NH₂/NH-bearing a-Si₃N₄ + 5.2 HF(ads)/nm² in a rearranged geometry (in-plane supercell area: 1.16 nm2) was studied in HSE06//r²SCAN+rVV10 (remark: a rebuilt layer, which a real surface needn't reach; one patch of a glass that a learned potential made; the starting surface has a lower form), where its conduction band edge of the slab's upper half on the absolute (vacuum) scale equals -1.06 eV.
initially bare α-quartz SiO2(0001), closed by siloxane bridges, after replacing 3.5 O per nm² by 2 Cl each (1.44 nm² cell) was studied in r²SCAN+rVV10 (remark: a rebuilt layer, which a real surface needn't reach), where its conduction band edge of the slab's upper half on the absolute (vacuum) scale equals -1.52 eV.